{"compound": "fluorine-terminated (0001) surface of α-quartz SiO2 (9.7 F atoms per nm²)", "system": "etch step (*O)2SiF2 + HF(g) + H2O(g) → (*O)SiF3 + *OH + H2O(g) (HF breaking the Si-O back bond, with H2O as the proton's relay), 1.44 nm² cell", "method": "HSE06-D3(BJ)//r²SCAN+rVV10", "remark": "one edge is a state of the slab's back; the saddle may be that of another motion", "calculated E_gap (thin slab, incl. surface states, TS) [eV]": 7.66}
{"compound": "Si0.5Ge0.5(100)(2×1) with two F per dimer (one on each atom)", "system": "etch step H(g) → H (on the site's neighbour Ge), with the surface's Ge-Ge parted (the first reaction of H• near the Ge-Ge back bond of (*Ge)(*Si)(*SiF)GeF), near the site: one Ge that starts bonded to Si at 2.37, Ge at 2.43, Ge at 2.45 and Ge at 2.45 Å, 1.22 nm² cell", "method": "HSE06-D3(BJ)//r²SCAN+rVV10", "remark": "its k-points omit Γ, so the gap may be too wide; one random arrangement of the alloy", "calculated energy gap Eg of the thin slab with its surface states prior to the reaction [eV]": 1.83, "E_HOMO (slab, before reaction, vs. vacuum) [eV]": -7.37, "E_LUMO (slab, before reaction, vs. vacuum) [eV]": -5.54, "calculated thin-slab energy gap with the products still on the surface, taking surface states into account [eV]": 0.94}
{"compound": "bare rutile SnO2(110)", "system": "etch step CH2F2(g) → CH2F (on 1 O and 1 Sn) + F (on 1 Sn) (CH2F2 breaking its C-F bond), 1.29 nm² cell", "method": "r²SCAN+rVV10", "remark": "sensitive to the slab's thickness", "calculated energy gap Eg of the thin slab with its surface states prior to the reaction [eV]": 1.41, "calculated E_gap (thin slab, incl. surface states, TS) [eV]": 1.46, "calculated thin-slab energy gap with the products still on the surface, taking surface states into account [eV]": 1.46}
{"compound": "hydroxylated monoclinic HfO2(-111) surface bearing 2.3 terminal OH, 2.3 bridging OH and 2.3 H2O per nm²", "system": "reaction O-H* + Hf(NMe2)4 → O-Hf(NMe2)3* + HNMe2 (first ligand exchange), 1.31 nm² cell", "method": "HSE06-D3(BJ)//r²SCAN+rVV10", "calculated initial band gap Eg of the thin slab with its surface states [eV]": 5.84, "pre-reaction HOMO level of the slab relative to E_vac [eV]": -7.30, "pre-reaction slab LUMO (vs. vacuum) [eV]": -1.46, "calculated energy gap of the thin slab including surface states at the reaction's saddle point [eV]": 4.32, "calculated thin-slab Eg including surface states after reaction and desorption of any gaseous byproduct [eV]": 4.39, "vacuum-aligned highest occupied eigenvalue of the slab in the final state without any gas-phase product [eV]": -5.49}
{"compound": "Si(100)-2×1 with the dangling bond of every dimer atom saturated by one F", "system": "etch step Br2(g) → Br (on a further Si) + Br (on a further Si), with the surface's Si-Si parted (the first reaction of Br2 near the Si-Si back bond of (*Si)SiF3; once the site has reacted with 2 F2), 1.18 nm² cell", "method": "HSE06-D3(BJ)//r²SCAN+rVV10", "remark": "its k-points omit Γ, so the gap may be too wide", "calculated energy gap Eg of the thin slab with its surface states prior to the reaction [eV]": 2.08, "E_HOMO (slab, before reaction, vs. vacuum) [eV]": -7.27, "E_LUMO (slab, before reaction, vs. vacuum) [eV]": -5.18, "calculated E_gap (thin slab, incl. surface states, TS) [eV]": 1.80, "calculated thin-slab energy gap with the products still on the surface, taking surface states into account [eV]": 2.13}
{"compound": "4H-SiC(0001) slab whose top-layer Si atoms are each capped with a single H", "system": "etch step (*C)2SiF2 + HF(g) → (*C)SiF3 + *CH (HF breaking the Si-C back bond; once the site has reacted with 1 HF), 0.98 nm² cell", "method": "HSE06-D3(BJ)//r²SCAN+rVV10", "remark": "on the hexagonally stacked one of this polytype's two terraces; other bonds change too", "calculated thin-slab energy gap with the products still on the surface, taking surface states into account [eV]": 3.42}
{"compound": "NH2/NH-terminated β-Si3N4(0001) (6.0 NH2/nm², 6.0 NH/nm²)", "system": "etch step (*N)2(*NH)SiF + HF(g) + H2O(g) → (*N)2SiF2···*NH2 + H2O(g) (HF adding across the Si-N back bond (to *NH), with H2O as the proton's relay; biaxially strained by -2%), 1.44 nm² cell", "method": "HSE06-D3(BJ)//r²SCAN+rVV10", "calculated energy gap Eg of the thin slab with its surface states prior to the reaction [eV]": 4.23, "E_HOMO (slab, before reaction, vs. vacuum) [eV]": -4.98, "E_LUMO (slab, before reaction, vs. vacuum) [eV]": -0.75}
{"compound": "h-BN (monolayer)", "system": "reaction H2O → OH* + H* (dissociative adsorption), 1.35 nm² cell", "method": "HSE06-D3(BJ)//r²SCAN+rVV10", "calculated initial band gap Eg of the thin slab with its surface states [eV]": 6.08, "pre-reaction HOMO level of the slab relative to E_vac [eV]": -7.01, "pre-reaction slab LUMO (vs. vacuum) [eV]": -0.93, "calculated energy gap of the thin slab including surface states at the reaction's saddle point [eV]": 5.70, "calculated E_LUMO − E_HOMO of the thin slab with the products on the surface (surface states counted) [eV]": 5.43}
{"compound": "hydroxylated bixbyite Y2O3(111), with 3.1 bridging OH per nm²", "system": "reaction OH* + MeOH → OMe* + H2O (surface group's replacement), 1.94 nm² cell", "method": "HSE06-D3(BJ)//r²SCAN+rVV10", "calculated initial band gap Eg of the thin slab with its surface states [eV]": 4.64, "pre-reaction HOMO level of the slab relative to E_vac [eV]": -5.83, "pre-reaction slab LUMO (vs. vacuum) [eV]": -1.19, "calculated energy gap of the thin slab including surface states at the reaction's saddle point [eV]": 4.65}
{"compound": "diamond(111), with one H on each top C atom", "system": "etch step (*C)3CH + H(g) → (*C)2CH2 + *C• (H• breaking the C-C back bond), 0.88 nm² cell", "method": "HSE06-D3(BJ)//r²SCAN+rVV10", "remark": "its k-points omit Γ, so the gap may be too wide", "calculated energy gap Eg of the thin slab with its surface states prior to the reaction [eV]": 3.75, "E_HOMO (slab, before reaction, vs. vacuum) [eV]": -4.41, "E_LUMO (slab, before reaction, vs. vacuum) [eV]": -0.66, "calculated E_gap (thin slab, incl. surface states, TS) [eV]": 2.28, "calculated thin-slab energy gap with the products still on the surface, taking surface states into account [eV]": 2.57}
{"compound": "AlN(10-10), with one OH on each top Al and one H on each top N", "system": "reaction O-H* + TiCl4 → O-TiCl3* + HCl (first ligand exchange), 0.93 nm² cell", "method": "HSE06-D3(BJ)//r²SCAN+rVV10", "calculated initial band gap Eg of the thin slab with its surface states [eV]": 5.85, "pre-reaction HOMO level of the slab relative to E_vac [eV]": -7.55, "pre-reaction slab LUMO (vs. vacuum) [eV]": -1.69}
{"compound": "AlN(000-1) under H coverage", "system": "neutral Sc atom on Al's site, H on three top atoms in four, 1.00 nm² cell", "method": "HSE06-D3(BJ)//r²SCAN+rVV10", "remark": "its k-points omit Γ, so the gap may be too wide", "calculated slab band gap including surface states, with Sc in the sixth atomic layer [eV]": 3.80, "highest occupied level of the slab (with Sc in the sixth atomic layer, relative to vacuum) [eV]": -4.53, "lowest unoccupied level of the slab (with Sc in the sixth atomic layer, relative to vacuum) [eV]": -0.73}
{"compound": "amorphous Si2N2O terminated with 1.7 NH2, 3.4 OH and 3.4 NH groups per nm²", "system": "etch step (*N)(*O)2Si(NH2) + HF(g) + HF(g) → (*N)(*O)2SiF + HF(g) + NH3(g) (HF replacing NH2, with a second HF as the proton's relay), at the Si that starts bonded to O at 1.63, O at 1.64, N at 1.71 and N at 1.72 Å, whose 1.71 Å bond breaks, 1.18 nm² cell", "method": "r²SCAN+rVV10", "remark": "one patch of a glass that a learned potential made; one site of one small amorphous model; the surface is metastable, as it has a lower form", "calculated energy gap Eg of the thin slab with its surface states prior to the reaction [eV]": 4.44}
{"compound": "bare Ge(100), with buckled dimers (p(2×2))", "system": "etch step COF2(g) → COF (on 1 Ge) + F (on 1 Ge) (COF2 breaking its C-F bond), 1.28 nm² cell", "method": "HSE06-D3(BJ)//r²SCAN+rVV10", "remark": "its k-points omit Γ, so the gap may be too wide; the saddle covers only a later part of the step", "calculated E_gap (thin slab, incl. surface states, TS) [eV]": 1.01}
{"compound": "NH2/H-terminated GaN(10-10) (one NH2 per surface Ga, one H per surface N)", "system": "reaction N-GaMe2* + NH3 + NH3 → N-GaMe(NH2)* + CH4 + NH3 (co-reactant's ligand exchange; following N-H* + GaMe3 → N-GaMe2* + CH4; the grafted Ga is bonded to one N and one NH2 of the surface), 0.99 nm² cell", "method": "HSE06-D3(BJ)//r²SCAN+rVV10", "calculated initial band gap Eg of the thin slab with its surface states [eV]": 3.57, "pre-reaction HOMO level of the slab relative to E_vac [eV]": -5.82, "pre-reaction slab LUMO (vs. vacuum) [eV]": -2.25, "calculated energy gap of the thin slab including surface states at the reaction's saddle point [eV]": 3.46, "calculated thin-slab Eg including surface states after reaction and desorption of any gaseous byproduct [eV]": 3.49, "vacuum-aligned highest occupied eigenvalue of the slab in the final state without any gas-phase product [eV]": -5.67}
{"compound": "(001)-oriented silicon strained −3.0% in plane, with its 2×1 surface capped by hydrogen", "system": "neutral Bi atom on Si's site, 2.22 nm² cell", "method": "HSE06-D3(BJ)//r²SCAN+rVV10", "remark": "a state is metallic, and so sensitive to the k-mesh; its electronic state is in doubt; its k-points omit Γ, so the gap may be too wide", "calculated gap of the thin slab with its surface states (with Bi in the third atomic layer (between the dimer rows)) [eV]": 0.10, "highest occupied level of the slab (with Bi in the third atomic layer (between the dimer rows), relative to vacuum) [eV]": -3.56, "lowest unoccupied level of the slab (with Bi in the third atomic layer (between the dimer rows), relative to vacuum) [eV]": -3.45, "calculated gap of the thin slab with its surface states (with Bi in the third atomic layer (under a dimer row)) [eV]": 0.08, "calculated gap of the thin slab with its surface states (with Bi in the fourth atomic layer (between the dimer rows)) [eV]": 0.08, "calculated gap of the thin slab with its surface states (with Bi in the fourth atomic layer (under a dimer row)) [eV]": 0.06}
{"compound": "fluorinated monoclinic-phase ZrO2(-111), surface F density 18.0 nm⁻²", "system": "etch step HF(g) → F (on 1 Zr) + H (on 1 O), with the surface's Zr-F and Zr-F formed, and O-Zr and Zr-F parted (HF splitting its H-F bond, starting over Zr and O), 1.33 nm² cell", "method": "HSE06-D3(BJ)//r²SCAN+rVV10", "remark": "the surface is metastable, as it has a lower form", "calculated energy gap Eg of the thin slab with its surface states prior to the reaction [eV]": 5.85, "E_HOMO (slab, before reaction, vs. vacuum) [eV]": -10.50, "E_LUMO (slab, before reaction, vs. vacuum) [eV]": -4.65, "calculated thin-slab energy gap with the products still on the surface, taking surface states into account [eV]": 5.72}
{"compound": "(001)-oriented silicon strained −3.0% in plane, with its 2×1 surface capped by hydrogen", "system": "neutral Ga atom on Si's site, 2.22 nm² cell", "method": "HSE06-D3(BJ)//r²SCAN+rVV10", "remark": "its electronic state is in doubt; its k-points omit Γ, so the gap may be too wide", "calculated slab band gap including surface states, with Ga in the sixth atomic layer [eV]": 0.20, "highest occupied level of the slab (with Ga in the sixth atomic layer, relative to vacuum) [eV]": -5.02, "lowest unoccupied level of the slab (with Ga in the sixth atomic layer, relative to vacuum) [eV]": -4.82, "calculated gap of the thin slab with its surface states (with Ga in the ninth atomic layer) [eV]": 0.19, "highest occupied level of the slab (with Ga in the ninth atomic layer, relative to vacuum) [eV]": -5.00, "lowest unoccupied level of the slab (with Ga in the ninth atomic layer, relative to vacuum) [eV]": -4.81}
{"compound": "AlN(0001) under H coverage", "system": "neutral As atom on N's site, H on three top atoms in four, 1.00 nm² cell", "method": "HSE06-D3(BJ)//r²SCAN+rVV10", "remark": "includes a rearrangement of the surface; its k-points omit Γ, so the gap may be too wide", "calculated slab band gap including surface states, with As in the sixth atomic layer [eV]": 4.73, "highest occupied level of the slab (with As in the sixth atomic layer, relative to vacuum) [eV]": -8.64, "lowest unoccupied level of the slab (with As in the sixth atomic layer, relative to vacuum) [eV]": -3.91}
{"compound": "bare wurtzite ZnO(10-10)", "system": "etch step Cl2(g) → Cl (on 1 O and 1 Zn) + Cl (on 2 Zn), with the surface's Zn-O formed, and Zn-O parted (Cl2 breaking its Cl-Cl bond), 1.34 nm² cell", "method": "HSE06-D3(BJ)//r²SCAN+rVV10", "calculated energy gap Eg of the thin slab with its surface states prior to the reaction [eV]": 2.51, "E_HOMO (slab, before reaction, vs. vacuum) [eV]": -6.72, "E_LUMO (slab, before reaction, vs. vacuum) [eV]": -4.21, "calculated E_gap (thin slab, incl. surface states, TS) [eV]": 2.52, "calculated thin-slab energy gap with the products still on the surface, taking surface states into account [eV]": 2.53}
{"compound": "hydroxylated c-In2O3(111) (bixbyite) with 3.4 bridging OH per nm²", "system": "etch step *In + *OH + HCl(g) + H2O(g) → *In-Cl + H2O(g) + H2O(g) (HCl turning OH into H2O, with H2O as the proton's relay), 1.78 nm² cell", "method": "HSE06-D3(BJ)//r²SCAN+rVV10", "calculated energy gap Eg of the thin slab with its surface states prior to the reaction [eV]": 2.70, "E_HOMO (slab, before reaction, vs. vacuum) [eV]": -6.47, "E_LUMO (slab, before reaction, vs. vacuum) [eV]": -3.77, "calculated band gap Eg of the thin slab after reaction (surface states included, any gas-phase product removed) [eV]": 2.72, "vacuum-aligned highest occupied level of the product slab, free of gaseous products [eV]": -6.82, "vacuum-aligned lowest unoccupied level of the product slab, free of gaseous products [eV]": -4.10}
{"compound": "bare InAs(110)", "system": "etch step CH3F(g) → CH3 (on 1 As) + F (on 1 In) (CH3F breaking its C-F bond), 1.57 nm² cell", "method": "HSE06-D3(BJ)//r²SCAN+rVV10", "remark": "its k-points omit Γ, so the gap may be too wide", "calculated energy gap Eg of the thin slab with its surface states prior to the reaction [eV]": 1.99, "E_HOMO (slab, before reaction, vs. vacuum) [eV]": -5.54, "E_LUMO (slab, before reaction, vs. vacuum) [eV]": -3.55, "calculated E_gap (thin slab, incl. surface states, TS) [eV]": 2.01, "calculated thin-slab energy gap with the products still on the surface, taking surface states into account [eV]": 2.00}
{"compound": "bare zinc-blende ZnS(110)", "system": "etch step HCl(g) → Cl (on 1 Zn) + H (on 1 S), with the surface's Zn-S parted (HCl splitting its H-Cl bond, starting over Zn and S), 1.22 nm² cell", "method": "HSE06-D3(BJ)//r²SCAN+rVV10", "remark": "its k-points omit Γ, so the gap may be too wide", "calculated energy gap Eg of the thin slab with its surface states prior to the reaction [eV]": 4.30, "E_HOMO (slab, before reaction, vs. vacuum) [eV]": -6.94, "E_LUMO (slab, before reaction, vs. vacuum) [eV]": -2.64, "calculated E_gap (thin slab, incl. surface states, TS) [eV]": 4.31, "calculated thin-slab energy gap with the products still on the surface, taking surface states into account [eV]": 4.28}
{"compound": "H-covered AlN(000-1)", "system": "neutral Y atom on Al's site, H on three top atoms in four, 1.00 nm² cell", "method": "HSE06-D3(BJ)//r²SCAN+rVV10", "remark": "includes a rearrangement of the surface; its k-points omit Γ, so the gap may be too wide", "calculated gap of the thin slab with its surface states (with Y in the fourth atomic layer) [eV]": 3.72, "highest occupied level of the slab (with Y in the fourth atomic layer, relative to vacuum) [eV]": -4.43, "lowest unoccupied level of the slab (with Y in the fourth atomic layer, relative to vacuum) [eV]": -0.71, "calculated slab band gap including surface states, with Y in the sixth atomic layer [eV]": 3.81, "highest occupied level of the slab (with Y in the sixth atomic layer, relative to vacuum) [eV]": -4.57, "lowest unoccupied level of the slab (with Y in the sixth atomic layer, relative to vacuum) [eV]": -0.76}